Computed values

Q: What does DFT (PBEsol) give for CaSnTeO₆ (P312, no. 149) (+3% uniaxial strain along [1-100])?
A: The calculated energy gap is 2.45 eV.

Task: estimate the HSE06 hybrid DFT result for SrPt₂SbGe (P4/nmm, no. 129).
Answer: calculated energy gap 0.00 eV

Q: What does r2SCAN meta-GGA give for VAl₂Mo₂C₅ (R3m, no. 160)?
A: The calculated energy gap is 0.00 eV.

Q: What does HSE06+D3 give for C₅H₁₄ClN₃ (P2₁/c, no. 14)?
A: The calculated energy gap is 5.94 eV.

Q: What does HSE06+D3 give for Au₂Bi₂O₂SSe (P4mm, no. 99)?
A: The calculated energy gap is 0.72 eV.

Q: What does HSE12 give for Ti4InAs3 (P63/mmc)?
A: The calculated energy gap is 0.00 eV.

Q: What does HSE06+D3(BJ) give for C₁₃H₁₇F₂N₅O₂Pt (P-1, no. 2)?
A: The calculated energy gap is 2.63 eV.

Task: estimate the HSE12s result for In₃Se₄ (R-3m, no. 166) (-3.6% uniaxial strain along [1-100], other dimensions held).
Answer: calculated energy gap 0.00 eV
As measured, In3Se4 (phase not stated) has an optical gap of 0.55 eV (approximate, self-doped n-type).